Simulation summary

| crystal | system | method | remark | thermochemical reaction threshold ΔE(0 K) [eV] |
|---|---|---|---|---|
| the gas-phase dissociative ionization e⁻ + CH3CHF2 → CHF2⁺ + CH3 + 2 e⁻ | parent molecule: 1,1-difluoroethane | B2GP-PLYP-D3(BJ)//ωB97X-D3(BJ) | this method's mean absolute error is over its lab check's limit | 12.71 |
| gas-phase dissociative electron attachment e⁻ + Si(NMe2)2(OMe) → Si(NMe2)(OMe) + NMe2⁻ | - | ωB97M-V//ωB97X-D3(BJ) | not checked against measurements | 1.26 |
| gas-phase ion-pair formation e⁻ + CuCp(PH3) → CuCp⁻ + PH3⁺ + e⁻ | - | r²SCAN-D4//ωB97X-D3(BJ) | not checked against measurements; a structure keeps a stray imaginary mode | 10.79 |
| the gas-phase dissociative electron attachment e⁻ + HfOCl → HfO⁻ + Cl | - | CCSD(T)//ωB97X-D3(BJ) | not checked against measurements | 3.54 |
| dissociative electron attachment to gas-phase SiCl₃(NH₃) yielding Cl⁻ and SiCl₂(NH₃) | - | B2GP-PLYP-D3(BJ)//ωB97X-D3(BJ) | not checked against measurements | -1.25 |
| dissociative attachment process e + OsH₂ → H + OsH⁻ in the gas phase | - | CCSD(T)//ωB97X-D3(BJ) | not checked against measurements; a ground state's spin is unsure; spin-contaminated | 1.79 |
| gas-phase dissociative ionization e⁻ + ScCl2(SMe) → ScCl2 + SMe⁺ + 2 e⁻ | - | ωB97M-V//ωB97X-D3(BJ) | not checked against measurements; unsure, as CCSD(T) disagrees | 12.80 |
| gas-phase ion-pair formation e⁻ + AlH(iBu) → Al(iBu)⁺ + H⁻ + e⁻ | - | r²SCAN-D4//ωB97X-D3(BJ) | not checked against measurements | 8.55 |
| gas-phase dissociative ionization e⁻ + Mo(CO)5(CNMe) → Mo(CO)5⁺ + CNMe + 2 e⁻ | CNMe: methyl isocyanide | ωB97M-V//ωB97X-D3(BJ) | not checked against measurements; far from the other functionals | 9.62 |
| gas-phase dissociative attachment (e + La(SiH₃)Cl₂ → SiH₃⁻ + LaCl₂) | - | CCSD(T)//ωB97X-D3(BJ) | not checked against measurements | 0.99 |
| dipolar dissociation (DD) channel e⁻ + RhF₂(OH) → [OH]⁻ + [RhF₂]⁺ + e⁻ (gas phase) | - | B2GP-PLYP-D3(BJ)//ωB97X-D3(BJ) | not checked against measurements | 11.03 |
| gas-phase dissociative electron attachment e⁻ + AsHEt → AsEt + H⁻ | - | B2GP-PLYP-D3(BJ)//ωB97X-D3(BJ) | not checked against measurements | 2.32 |
| gas-phase electron-impact dissociative ionization Hf(SH) + e⁻ → Hf⁺ + SH + 2e⁻ | - | CCSD(T)//ωB97X-D3(BJ) | not checked against measurements; an atom's spin-orbit lowering may be too small; the neutral has a lower form | 10.24 |
| gas-phase dissociative electron attachment e⁻ + MoO2(OMe) → MoO2⁻ + OCH3 | - | r²SCAN-D4//ωB97X-D3(BJ) | not checked against measurements | 2.38 |
| gas-phase ion-pair formation e⁻ + TiEtCl → TiCl⁻ + C2H5⁺ + e⁻ | - | ωB97M-V//ωB97X-D3(BJ) | not checked against measurements | 9.37 |
| the gas-phase dissociative ionization e⁻ + Mo(NtBu)Cl2 → Mo(NtBu)Cl⁺ + Cl + 2 e⁻ | - | r²SCAN-D4//ωB97X-D3(BJ) | not checked against measurements | 11.55 |
| gas-phase dissociative electron attachment e⁻ + P(vinyl)3 → P(vinyl)2⁻ + C2H3 | - | B2GP-PLYP-D3(BJ)//ωB97X-D3(BJ) | not checked against measurements | 1.80 |
| the gas-phase ion-pair formation e⁻ + RuMe(CO) → Ru(CO)⁺ + CH3⁻ + e⁻ | - | r²SCAN-D4//ωB97X-D3(BJ) | not checked against measurements | 10.19 |
| electron-impact ion-pair formation from gas-phase MoF₃Cl giving MoF₃⁺ and Cl⁻ | - | r²SCAN-D4//ωB97X-D3(BJ) | not checked against measurements | 9.27 |
| gas-phase dissociative electron attachment e⁻ + YCl2(OiPr) → YCl2⁻ + OiPr | - | PBE0-D3(BJ)//ωB97X-D3(BJ) | not checked against measurements | 3.57 |
| gas-phase electron-impact dissociative ionization e + Ru(CO)(PH₃) → Ru(CO)⁺ + PH₃ + 2e | - | PBE0-D3(BJ)//ωB97X-D3(BJ) | not checked against measurements; a ground state's spin is unsure | 8.94 |
| dissociative attachment process e + TiCl₂Br₂ → Br + TiCl₂Br⁻ in the gas phase | - | PBE0-D3(BJ)//ωB97X-D3(BJ) | not checked against measurements | 1.03 |
| electron-impact ion-pair formation from gas-phase HfF₄(OH₂) giving HfF₃(OH₂)⁺ and F⁻ | - | ωB97M-V//ωB97X-D3(BJ) | not checked against measurements | 9.79 |
| the gas-phase dissociative ionization e⁻ + ZrCl2I → ZrClI + Cl⁺ + 2 e⁻ | - | ωB97M-V//ωB97X-D3(BJ) | not checked against measurements | 18.22 |
| the gas-phase dissociative ionization e⁻ + Pt(PF3) → Pt + PF3⁺ + 2 e⁻ | - | ωB97M-V//ωB97X-D3(BJ) | not checked against measurements; includes a large, rough spin-orbit shift; a ground state's spin is unsure | 14.02 |
| fragmentation of an isolated IrF₃(OH) molecule into IrF₃⁻ and OH upon electron attachment | - | ωB97M-V//ωB97X-D3(BJ) | not checked against measurements; a ground state's spin is unsure | 0.19 |
| gas-phase dissociative ionization e⁻ + CoCp(CO) → Co(CO) + Cp⁺ + 2 e⁻ | - | ωB97M-V//ωB97X-D3(BJ) | not checked against measurements; unsure, as CCSD(T) disagrees; spin-contaminated | 12.14 |
| electron-impact ion-pair formation from gas-phase WOBr giving WO⁺ and Br⁻ | - | PBE0-D3(BJ)//ωB97X-D3(BJ) | not checked against measurements | 8.57 |
| gas-phase dissociative electron attachment e⁻ + YH(OMe)2 → Y(OMe)2 + H⁻ | - | r²SCAN-D4//ωB97X-D3(BJ) | not checked against measurements | 2.12 |
| dissociative attachment process e + SbS₂ → S + SbS⁻ in the gas phase | - | ωB97M-V//ωB97X-D3(BJ) | not checked against measurements | 0.58 |
| dissociative ionization of gaseous V(OH)₄ by electron impact to give V(OH)₃ + OH⁺ + 2 e⁻ | - | PBE0-D3(BJ)//ωB97X-D3(BJ) | not checked against measurements | 16.77 |
| the gas-phase dissociative ionization e⁻ + Ni(C2Me2)(CO)3 → Ni(CO)3 + MeC≡CMe⁺ + 2 e⁻ | C2Me2: 2-butyne | PBE0-D3(BJ)//ωB97X-D3(BJ) | not checked against measurements; the double hybrid and the other functionals disagree | 9.70 |